polar orthorhombic (Pca21) Hf0.5Zr0.5O2 with In on 12.5% of the cation sites and compensating vacancies on 3.12% of the O sites, stress-free, one quasi-random Hf14Zr14In4O62 cell, lowest unconstrained path found for polarization reversal in 32 formula units by DFT-LDA (remark: not checked against measurements) => polarization switching barrier 19.5 meV per formula unit
Pca2₁ Hf$_{0.5}$Zr$_{0.5}$O$_2$ with 3.12% Mg on cation sites, compensated by vacancies on 1.56% of O sites, (111) film, +2% biaxial strain, Zr$_{16}$Hf$_{15}$MgO$_{63}$ SQS cell, homogeneous polarization switching via the tetragonal phase by r2SCAN+rVV10 (remark: not checked against measurements) => polarization switching barrier 33.7 meV per formula unit, ΔE(reversed − initial), same dopant site occupancy 5.7 meV per formula unit, ferroelectric polarization P$_s$ along c, half of the total reversal 2P_s 44.0 μC/cm2, out-of-plane spontaneous polarization 25.0 μC/cm2
wurtzite GaN alloyed with Ca and Nb at 4.17% and 2.08% of the cation sites, respectively, 0 GPa, one Ga$_{45}$Ca$_2$NbN$_{48}$ quasirandom supercell, lowest of the unconstrained ferroelectric switching paths found, 48 formula units by r2SCAN+rVV10 (remark: not checked against measurements) => polarization switching barrier 110.0 meV per formula unit
wurtzite GaN with As on 8.33% of the anion sites, stress-free, Ga48N44As4 cell, uniform polarization reversal through the layered hexagonal structure by r2SCAN+rVV10 (remark: not checked against measurements) => polarization switching barrier 534.9 meV per formula unit, ΔE(reversed − initial), same dopant site occupancy 0.0 meV per formula unit, ferroelectric polarization P$_s$ along c, half of the total reversal 2P_s 127.9 μC/cm2
Pca2₁ Hf$_{0.5}$Zr$_{0.5}$O$_2$ with 6.25% La on cation sites, compensated by vacancies on 1.56% of O sites, (001) film, in-plane biaxial strain +1%, a single quasi-random Hf$_{15}$Zr$_{15}$La$_2$O$_{63}$ configuration, best (lowest) unconstrained path found for reversing P in 32 f.u. by DFT-LDA (remark: not checked against measurements) => polarization switching barrier 26.5 meV per formula unit
Pca2₁ HfO$_2$ with 3.12% Ba on cation sites, compensated by vacancies on 1.56% of O sites, (111) film, in-plane biaxial strain -1%, a single quasi-random Hf$_{31}$BaO$_{63}$ configuration, best (lowest) unconstrained path found for reversing P in 32 f.u. by r2SCAN+rVV10 (remark: not checked against measurements) => polarization switching barrier 40.4 meV per formula unit
polar orthorhombic (Pca21) Hf0.5Zr0.5O2 with Gd on 12.5% of the cation sites, Ce on 6.25% of the cation sites and compensating vacancies on 3.12% of the O sites, stress-free, one quasi-random Hf13Zr13Gd4Ce2O62 cell, lowest unconstrained path found for polarization reversal in 32 formula units by HSE06 on r2SCAN+rVV10 geometries (remark: not checked against measurements; the polar phase is strongly distorted; a more distorted form of the stress-free polar phase is lower) => polarization switching barrier 72.7 meV per formula unit
Pca2₁ ZrO$_2$ with 6.25% Al on cation sites, compensated by vacancies on 1.56% of O sites, (001)-oriented film at +1% epitaxial strain, biaxial, one Zr$_{30}$Al$_2$O$_{63}$ special quasirandom structure, uniform switching in which polar layers become spacers and vice versa by DFT-LDA (remark: not checked against measurements) => polarization switching barrier 21.3 meV per formula unit, ΔE(reversed − initial), same dopant site occupancy 18.8 meV per formula unit, ferroelectric polarization P$_s$ along c, half of the total reversal 2P_s 40.1 μC/cm2
Pca2₁ ZrO$_2$ with 3.12% Sr on cation sites, compensated by vacancies on 1.56% of O sites, (001) film, -2% biaxial strain, Zr$_{31}$SrO$_{63}$ SQS cell, homogeneous polarization switching via the tetragonal phase by HSE06 on r2SCAN+rVV10 geometries (remark: not checked against measurements) => polarization switching barrier 36.0 meV per formula unit
Sn-substituted Pca2₁ ZrO$_2$, 6.25% of cation sites, cell relaxed to zero stress, single Zr$_{30}$Sn$_2$O$_{64}$ SQS, all units switched together via the tetragonal structure by DFT-LDA (remark: not checked against measurements) => polarization switching barrier 35.9 meV per formula unit, ΔE(reversed − initial), same dopant site occupancy 0.8 meV per formula unit, ferroelectric polarization P$_s$ along c, half of the total reversal 2P_s 54.9 μC/cm2
polar orthorhombic (Pca21) HfO$_2$ with Gd on 3.12% of the cation sites and F on 1.56% of the anion sites, fully relaxed, one Hf$_{31}$GdO$_{63}$F SQS, uniform shift-across (SA) switching path through Pbcm, O passing through the cation planes by DFT (PBEsol) (remark: not checked against measurements) => polarization switching barrier 166.2 meV per formula unit, ΔE(reversed − initial), same dopant site occupancy -0.1 meV per formula unit, ferroelectric polarization P$_s$ along c, half of the total reversal 2P_s 66.8 μC/cm2
wurtzite GaN with Y on 16.7% of the cation sites, (0001) film at -1% biaxial strain, one quasi-random Ga40Y8N48 cell, lowest unconstrained path found for polarization reversal in 48 formula units by DFT (PBEsol) (remark: not checked against measurements) => polarization switching barrier 91.7 meV per formula unit
polar orthorhombic (Pca21) Hf0.5Zr0.5O2 with Sc on 6.25% of the cation sites, compensating vacancies on 1.56% of the O sites and uncompensated vacancies on 3.12% of the O sites, stress-free, one quasi-random Hf15Zr15Sc2O61 cell, uniform polarization reversal through the tetragonal structure by r2SCAN+rVV10 (remark: not checked against measurements) => polarization switching barrier 45.7 meV per formula unit, ΔE(reversed − initial), same dopant site occupancy 11.7 meV per formula unit, ferroelectric polarization P$_s$ along c, half of the total reversal 2P_s 49.6 μC/cm2
B-doped wurtzite GaN with B on 16.7% of cation sites, (0001) film, in-plane biaxial strain -3%, a single quasi-random Ga$_{40}$B$_8$N$_{48}$ configuration, best (lowest) unconstrained path found for reversing P in 48 f.u. by DFT-LDA (remark: not checked against measurements) => polarization switching barrier 124.9 meV per formula unit
La-doped wurtzite Al$_{0.67}$Sc$_{0.33}$N with La on 8.33% of cation sites, (0001)-oriented film at +3% epitaxial strain, biaxial, one Al$_{28}$Sc$_{16}$La$_4$N$_{48}$ special quasirandom structure, uniform switching through the hexagonal layered (h-BN-type) phase by HSE06 on r2SCAN+rVV10 geometries (remark: not checked against measurements) => polarization switching barrier 146.5 meV per formula unit
polar orthorhombic (Pca21) ZrO2 with Al on 3.12% of the cation sites and Ta on 3.12% of the cation sites, stress-free, one quasi-random Zr30AlTaO64 cell, lowest unconstrained path found for polarization reversal in 32 formula units by r2SCAN+rVV10 (remark: not checked against measurements) => polarization switching barrier 21.9 meV per formula unit